Q: What does r²SCAN give for Al_Ni at the Σ5 (310)[001] STGB of CsCl-type NiAl (substituting on the most compressed Ni site, one antisite atom per 0.78 nm²) (remark: not checked against measurements)?
A: The impurity segregation energy with respect to a substitutional lattice site in bulk NiAl (negative if bound) is 0.00 eV.